Computed values

* gaseous ReI4, name: rhenium tetraiodide: G0W0@ωB97X-D3(BJ)//ωB97X-D3(BJ) (remark: not checked against measurements) binding energy of occupied level 1 (counted from the highest, with levels of like energy grouped) 7.8 eV, binding energy of occupied level 2 (counted from the highest, with levels of like energy grouped) 8.3 eV, binding energy of occupied level 3 (counted from the highest, with levels of like energy grouped) 8.7 eV, binding energy of occupied level 4 (counted from the highest, with levels of like energy grouped) 9.3 eV, binding energy of occupied level 5 (counted from the highest, with levels of like energy grouped) 9.6 eV, binding energy of occupied level 6 (counted from the highest, with levels of like energy grouped) 9.8 eV
* Ge-I, antimony–vacancy pair, at the measured lattice, charge -2, spin 1/2, about Cs symmetry, nucleus: Ge with 4 Ge at 2.46 to 2.52 Å, 4.46 Å from the atom with the most spin, mean of 2 alike: HSE06 (remark: probably depends on the cell's size; the isotropic part lacks core polarization) isotropic ⁷³Ge hyperfine coupling a -4.84 MHz, axial ⁷³Ge hyperfine coupling b (A∥ = a + 2b) -0.80 MHz
* hydroxylated α-Al2O3(0001), with 15.3 bridging OH per nm², reaction O-H* + MoOCl4 → O-MoOCl3* + HCl (first ligand exchange), 1.37 nm² cell: HSE06-D3(BJ)//r2SCAN+rVV10 (remark: r2SCAN+rVV10 missed its lab check on barriers; a lower path may exist; the path ends above the lowest product, and the step's own rise may be far lower) overall barrier (largest rise from any state to a later one, desorption included) 0.85 eV
* initially bare SrO-terminated tetragonal SrTiO₃(001) surface with 2 Cl in place of each of 7.4 O per nm², reaction O(surface) + 2 HCl(g) → 2 Cl(surface) + H2O(g), 1.21 nm² cell: r2SCAN+rVV10 (remark: not checked against measurements; a rebuilt layer, which a real surface needn't reach) mean reaction energy (from zero up to this coverage) -2.07 eV, mean reaction energy (from 5.0 per nm² up to this coverage) -1.16 eV
* ZrSi₂ (zirconium silicide) [Cmcm], vacancy-mediated migration of zinc, on Si's site, paired with a vacancy of Si, axes c < a < b, rich limits set by the pure elements or spontaneous vacancies, ignoring other compounds: optB86b-vdW on r2SCAN geometries (remark: the same calculation in r2SCAN missed its lab check; diffusion in real samples may be far faster) activation energy of diffusion with equilibrium vacancies (Zr-rich) 1.41 eV, activation energy of diffusion with equilibrium vacancies (Si-rich) 2.41 eV
* gas-phase ion-pair formation e⁻ + PH(NEtMe)2 → P(NEtMe)2⁺ + H⁻ + e⁻: r2SCAN-D4//ωB97X-D3(BJ) (remark: not checked against measurements) thermochemical threshold energy at 0 K 7.76 eV
* WCl₅ on amorphous HfO₂ (6.7 F per nm²), coverage 0.84 per nm², intact: r2SCAN+rVV10 (remark: not checked against measurements; one small patch, and a learned potential made the glass; the surface is metastable, as it has a lower form; a bond of the surface opens) adsorption energy (negative if bound) -2.17 eV
* InGaZnO₄ (indium gallium zinc oxide) [P2/m], defect pair of aluminum incorporated on the gallium sublattice and a vacant gallium site, with its cations ordered, net spin 1 μB at charge 0 and 0 μB at charge -1: HSE06 (remark: one charge is never the lowest (negative U); such energies were too low in their lab check) vertical photoionization energy (electron release from charge -1) 2.55 eV, vertical emission energy if radiative (hole capture at charge -1) 0.47 eV
* Al2O3 on Ga-terminated GaAs(001), O atom (bonded to 1 Al at 1.81 Å and 2 Ga at 1.91 Å; 1.9 Å from the defect's centre; 0.3 Å into the amorphous Al2O3 from the interface) at a Ga dangling bond (backed by two As and one O) (charge 0; spin moment 1 μB; 0.5 Å into the GaAs from the interface) in a stack: HSE06 (remark: one small model of the interface) intrinsic-atomic-orbital (IAO) charge of O (ground state) -0.80 e
* an adatom of Zr on free-standing monolayer h-BN: r2SCAN+rVV10 with spin–orbit coupling (remark: the electrons may not be bound; the conduction band edge is a weakly bound state; its spin or shape changed in this method; such values missed their lab check) transition level below conduction band (0/-1) 0.29 eV
* the reaction Al(CH3)2Cl* → Al(CH3)2* + Cl* on Al/Ir-terminated IrAl(110) precovered with 7.8 Cl per nm², 1.02 nm² cell: harmonic transition-state theory on optB88-vdW//rev-vdW-DF2 (remark: the same calculation in rev-vdW-DF2 missed its lab check on clean surfaces' barriers; the layer rearranges into a higher form than its reference, and a lower one may exist; no saddle was found on the path; may be too fast, as any rise to the separated fragments isn't counted) log10 of the reaction probability per collision from the gas (300 °C, if the layer doesn't block it) -24.9
* (303̄2)/(303̄2) symmetric tilt interface with common [12̄10] axis between two grains of hcp Hf: PBEsol (remark: not checked against measurements; may depend on the cell's size) work of separation 3.44 J/m²
* the first intermediate in the aqueous cleavage of the Si-P bond of SiF3-PH2 (a cluster model of phosphorus-doped silicon) by F⁻, 3 further explicit waters, etchant at 1 mol/L, associative path; at this point: adduct: ωB97M-V/SMD//B3LYP-D4 Si-P Wiberg bond order (bond to the leaving group) 0.89, intrinsic atomic orbital charge on the central Si 1.78 e, intrinsic atomic orbital charge on the leaving P -0.22 e
* clean (111) surface of Pt, reaction Ta(NMe2)5 → Ta(NMe2)4* + NMe2* (dissociative adsorption), 1.07 nm² cell: RPBE//r2SCAN+rVV10 (remark: not checked against measurements; a structure isn't fully relaxed; its electronic state is in doubt) reaction energy (from the separated reactants to the product, at the best site found) 1.60 eV
* a-In–Ga–Zn–O with cation ratio In:Ga:Zn = 1:4:1, O atom (bonded to 2 In and 1 Ga; 3.95 Å from the defect) at an O vacancy with one H 2.5 Å away (charge +1; as H on metal; the missing O was bonded to 3 Ga; the metals nearest to the vacant site are Ga at 1.8 Å, Ga at 2.2 Å, Ga at 2.3 Å, Zn at 2.8 Å and Ga at 3.1 Å): r2SCAN (remark: not checked against measurements; a learned potential made the glass; without the cell's charged background, about 0.2 eV higher per unit of positive charge; with the core hole its sign may differ) initial-state O 1s binding-energy shift (relative to its element's mean in the defect-free film) 0.18 eV, initial-state O 1s binding-energy shift (relative to the same atom without the defect) 0.30 eV
* c-BAs, defect pair of beryllium incorporated on the boron sublattice and hydrogen at an interstitial site, charge 0, Cs symmetry, local vibrational mode: the 2nd highest of 5, mainly a stretch of As-H: RPBE at r2SCAN's lattice harmonic wavenumber (64-site cell, one k-point) 1127 cm-1